compound & theory & length of the Ti–N bond in the adsorbed state [angstrom] & length of the N–H bond in the adsorbed state [angstrom] \\
\hline
Ti(HBr)(NH)Br adsorbed on TiN(100) exposing both N and Ti atoms & rev-vdW-DF2 & 1.83 & 1.02 \\